amorphous In-Ga oxide (In:Ga = 2:1), O atom (of a hydroxyl; neighbours Ga at 1.98 Å (which has 3 O), In at 2.28 Å (5 O), In at 2.30 Å (6 O); H at 1.009 Å; 1.01 Å from the defect) at interstitial H (charge -1; as a hydroxyl; nearest metals Ga at 2.4 Å, In at 2.7 Å, In at 2.8 Å, In at 2.8 Å and In at 3.2 Å) by LAK ΔSCF on r2SCAN geometries (remark: a learned potential made the glass; it may ionize in a larger cell; metals trap two of the electrons, and in HSE06 such forms are almost never as stable as charge +1; without the cell's charged background, about 0.2 eV higher per unit of positive charge) → O 1s core-level binding energy shift relative to the O average in the defect-free film 1.31 eV
a-TiO$_2$, reaction Ti-O + NH3 → Ti-NH2 + H-O of one molecule with one Ti-O bond, at one 1.79 Å bond picked for a low product, with the attacked Ti bonded to 5 O, and the leaving O to 2 Ti at an angle of 138° to the bond, with the molecule beside it, before it reacts by r2SCAN+rVV10 (remark: a learned potential made the glass; other bonds change too) → Bader charge on the attacked Ti atom 2.29 e, Bader charge on the leaving O atom -1.04 e, net atomic charge of the molecule's N from Bader analysis -1.24 e, Bader charge of the transferred hydrogen 0.48 e